Calculated properties

Formula & Symmetry & Method & Remark & Result \\
\hline
FeSi-type AuBe & - & r²SCAN & - & crystal density 13.29 g/cc; energy relative to competing phases -10 meV atom⁻¹; cohesive energy per atom 3.74 eV/atom; density of states at the Fermi energy 0.27 per eV per atom \\
cubic Li$_4$Pd$_7$Ge$_6$ & Im$\bar{3}$m, cubic & r²SCAN & - & net magnetization 0.00 μB per atom \\
tetragonal TcNb₂B₂ & P4/mbm & r²SCAN & - & cell volume per atom 11.9 Å³/atom \\
BaP2TeO8 & C2/m & HSE & - & computed VBM–CBM gap 4.20 eV \\
defect chalcopyrite HgIn2Te4 & I-4 & phonons at Γ and the response to a field (r2SCAN+rVV10) & - & ε$_s$ (AMSET input) 13.9; effective polar optical phonon energy 15 meV \\
rhombohedral Bi$_3$Se$_4$ & R$\bar{3}$m, rhombohedral & r2SCAN+rVV10 & - & net magnetization 0.00 μB per atom \\
tetragonal ZrTiAs & I4/mmm, tetragonal & GGA-PBEsol & - & ρ$_{ph}$(300 K) along the most conductive axis 15.42 micro-ohm cm; ρ$_{max}$/ρ$_{min}$ over crystal directions 3.75; resistivity due to phonon scattering at 77 K, calculated with Ziman's formula 2.24 micro-ohm cm; temperature coefficient of the phonon-limited resistivity at 300 K 0.386 % per K; Drude scattering time τ at 300 K 18.5 fs; ħω_p (PBEsol) 3.60 eV \\
tetragonal Ta$_3$Au$_7$Cd$_6$ & P4/mmm, tetragonal & r2SCAN+rVV10 & - & spin polarization P of the electric current (P < 0 for minority spin) 0.0 %; largest minus smallest principal plasma frequency 3.63 eV \\
tetragonal ThAsS & P4/nmm, tetragonal & r2SCAN+rVV10, for the best-conducting or the mean polarisation & above a zero of ε1 at 2.27 eV that is too damped to count & lowest plasmon energy for the electric field along the most conductive direction or averaged over directions 17.79 eV \\
triclinic Pt$_2$P$_3$S & P$\bar{1}$, triclinic & r²SCAN & - & static dielectric constant κ 15.4 \\
tetragonal UCoC$_2$ & P4/nmm, tetragonal & r²SCAN & - & net magnetization 0.00 μB per atom \\
monoclinic Y$_2$MgSe$_4$ & P2/m, monoclinic & HSE & - & computed VBM–CBM gap 1.88 eV \\